formula; space group; case; method; remark; result
interstitial Ni in amorphous LaAlO₃; -; charge -1, Fermi level at mid-gap, mean over cells' lowest sites; r2SCAN+rVV10 on r2SCAN geometries; "not checked against measurements; a learned potential made the glass; charge or spin leaves the guest in some cells"; "heat of solution relative to bulk Ni 3.42 eV; solution energy relative to an isolated Ni atom -1.43 eV"
amorphous ternary oxide containing indium and gallium in a mole ratio of 2 to 1; -; "O atom (bonded to 2 In and 2 Ga; 3.49 Å from the defect) at an O vacancy holding one H (charge +1; as H on metal; the missing O was bonded to 1 In and 2 Ga; nearest metals Ga at 1.8 Å, Ga at 2.0 Å, In at 2.6 Å, In at 3.3 Å and In at 3.3 Å)"; r2SCAN meta-GGA; "not checked against measurements; a learned potential made the glass; without the cell's charged background, about 0.2 eV higher per unit of positive charge; with the core hole its sign may differ"; "O 1s binding energy shift without final-state effects, relative to the O average in the defect-free film 0.28 eV; initial-state ΔBE(O 1s) vs. the same atom without the defect 0.15 eV"
Os2Al3; I4/mmm; free-standing 3.09 nm thick (101) film, 51 atomic layers, both faces Al-terminated and cut 0.59 Å above the next Al layer, 300 K, current along [010]; RPBE on rescaled r2SCAN geometries; "not checked against measurements; functionals differ widely on its moments"; "Sharvin conductance per unit width with EF shifted by -0.2 eV 27.6 G₀/nm; Sharvin conductance per unit width with EF shifted by -0.1 eV 22.6 G₀/nm; Sharvin conductance per unit width with EF shifted by +0.1 eV 19.5 G₀/nm; Sharvin conductance per unit width with EF shifted by +0.2 eV 16.7 G₀/nm"
gaseous ZnMe(O2CH); -; name: (formato)(methyl)zinc; G0W0@ωB97X-D3(BJ)//ωB97X-D3(BJ); not checked against measurements; "electron binding energy of occupied level 2, numbered downward from the highest with degenerate levels taken together 11.3 eV; electron binding energy of occupied level 3, numbered downward from the highest with degenerate levels taken together 11.6 eV; electron binding energy of occupied level 4, numbered downward from the highest with degenerate levels taken together 12.9 eV; electron binding energy of occupied level 5, numbered downward from the highest with degenerate levels taken together 13.9 eV; electron binding energy of occupied level 6, numbered downward from the highest with degenerate levels taken together 15.3 eV; electron binding energy of occupied level 7, numbered downward from the highest with degenerate levels taken together 15.8 eV"
beta-Si₃N₄; -; C-Ti pair (C(Si)–Ti(Si)), net spin 0 μB at charge 0 and 1 μB at charge -1, in a metastable form at charge 0; r2SCAN meta-GGA; such values missed their lab check; "spectral width of the emission at T = 0 K (e⁻ capture, initial q = 0) 0.47 eV; emission bandwidth at 0 K for hole capture by a center of charge -1 0.54 eV"
beta-Ga2O3; C2/m; Al on Ga's site next to Mg on Ga's site, in its lowest form at each charge; HSEsol; not checked against measurements; "relaxation volume (charge state -1, electron reservoir at the VBM) -0.2 Å3; relaxation volume for q = -1, EF at the CBM -7.3 Å3; sensitivity of the defect formation energy to biaxial tensile strain in the (001) plane, charge state -1, electron chemical potential at the VBM -1 meV/%; strain coefficient of the formation energy for uniaxial stress along [100], tension positive, charge state q = -1, EF = VBM -3 meV/%"
α-Al2O3; R-3c; vanadium (V, which isn't a vacancy) on Al's site, net spin 2 μB at charge 0 and 3 μB at charge -1; r2SCAN meta-GGA; -; "offset ΔQ of the potential energy curve minima for charge states 0 and -1 0.94 amu^½ Å; largest atomic displacement between the 0 and -1 charge states 0.08 angstrom"
single Sc atom on freestanding 1H-MoSe₂ monolayer with an Se divacancy formed by removing the top and bottom Se atoms of one column; -; -; rev-vdW-DF2 on r2SCAN+rVV10 geometries; "not checked against measurements; leaving the opening costs more"; energy barrier for passing through the monolayer from the landing site 2.26 eV
adsorbed XeF₂ on hydroxylated bixbyite-type In₂O₃(111), 3.4 bridging OH/nm²; -; coverage 0.56 per nm², reacted: split into Xe (unbound) and 2 × F (on In), 2 Xe-F bonds opened; r2SCAN+rVV10; "not checked against measurements; other products may be lower"; reactive chemisorption energy, gas-phase reference (negative = exothermic) -1.95 eV
tausonite (TiSrO₃); -; substitutional vanadium impurity at the Ti site; HSE06 hybrid DFT; this charge state isn't settled; "nearest-neighbor V-O distance (charge state +1) 1.85 angstrom; Δr(V) from the lattice site, q = +1 0.03 angstrom; nearest-neighbor V-O distance (charge state 0) 1.84 angstrom; Δr(V) from the lattice site, q = 0 0.00 angstrom; nearest-neighbor V-O distance (charge state -1) 1.98 angstrom; Δr(V) from the lattice site, q = -1 0.00 angstrom"
In-Ga-Zn oxide (amorphous, 3:1:2 metal atomic ratio); -; "O atom (neighbours Zn at 1.95 Å (which has 4 O), In at 2.01 Å (6 O), In at 2.06 Å (6 O); 2.41 Å from the defect) at an O vacancy with one H 3.6 Å away (charge -1; as H on metal; the missing O was bonded to 3 In and 1 Ga; the metals nearest to the vacant site are Zn at 1.5 Å, Ga at 1.6 Å, In at 2.5 Å, Zn at 2.8 Å and Zn at 3.5 Å)"; HSE06 ΔSCF on r2SCAN geometries; "not checked against measurements; a learned potential made the glass; it may ionize in a larger cell; metals trap two of the electrons, and in HSE06 such forms are almost never as stable as charge +1; without the cell's charged background, about 0.2 eV higher per unit of positive charge"; EB(O 1s) − ⟨EB(O 1s, defect-free film)⟩ -0.99 eV
gaseous Ta(O)Me; -; name: methyloxotantalum; G0W0@ωB97X-D3(BJ)//ωB97X-D3(BJ); "not checked against measurements; spin-contaminated"; electron binding energy of occupied level 7, numbered downward from the highest with degenerate levels taken together 27.2 eV